Calculated properties

a mean-field microkinetic model on rev-vdW-DF2 (worse than guessing on published processes) gives Ni2Al3 grown by thermal ALD on Al-terminated Ni2Al3(10-11) with the pulse sequence NiCp(NO) → AlH(CH3)2 (doses: 10 Pa for 2 s then 100 Pa for 10 s, with 5 s purges) (remark: this model missed its lab check; growth from the precursor alone may be false; the model has no sink for the precursor's carbon, so any that stays limits growth; no growth of Ni2Al3, with solid C favoured; that may be false, as this functional puts deposition too far uphill; the co-reactant alone keeps depositing its own metal; not yet steady) a net growth per cycle (GPC) of Al at 200 °C of 0.054 atoms/nm² and a net growth per cycle (GPC) of Ni at 200 °C of 0.00 atoms/nm².
a mean-field microkinetic model on RPBE//rev-vdW-DF2 (worse than guessing on published processes) gives thermal ALD of CuAl on Al/Cu-terminated η2-CuAl(001) (axes b < c < a) from Cu(hfac)(vtms), then AlI3, then H2 (doses: 10 Pa for 2 s then 100 Pa for 10 s then 100 Pa for 10 s, with 5 s purges, hfac: hexafluoroacetylacetonate, vtms: vinyltrimethylsilane, SiC5H12) (remark: this model missed its lab check; the precursor already loosens a ligand as it lands; the model has no sink for the precursor's carbon, so any that stays limits growth; saturation is unsure, as dense layers rebuild the surface; no growth of CuAl, with solid C favoured; that may be false, as this functional puts deposition too far uphill) a net growth per cycle (GPC) of Al at 300 °C of -0.039 atoms/nm² and a net growth per cycle (GPC) of Cu at 300 °C of -0.034 atoms/nm².
a mean-field microkinetic model on RPBE//rev-vdW-DF2 (worse than guessing on published processes) predicts that thermal ALD of CuAl2 on Al/Cu-terminated θ-CuAl2(101) from [CuI]3, then AlH3(N(CH3)3) (doses: 10 Pa for 2 s then 100 Pa for 10 s, with 5 s purges) (remark: this model missed its lab check; growth may be false or begin too cold, as the functionals may put it too far downhill; growth from the precursor alone may be false; some by-products' volatility is assumed; saturation is unsure, as dense layers rebuild the surface; unlimited, CVD-like growth from an endless supply of gas, off the film's composition; the amount may depend on the film's assumed reach; the co-reactant alone keeps depositing its own metal) has a net growth per cycle (GPC) of Al at 200 °C of 2000 atoms/nm², a net growth per cycle (GPC) of Cu at 200 °C of 86 atoms/nm², a net growth per cycle (GPC) of Al at 300 °C of 1800 atoms/nm², a net growth per cycle (GPC) of Cu at 300 °C of 87 atoms/nm², a net growth per cycle (GPC) of Al at 400 °C of 1600 atoms/nm² and a net growth per cycle (GPC) of Cu at 400 °C of 100 atoms/nm².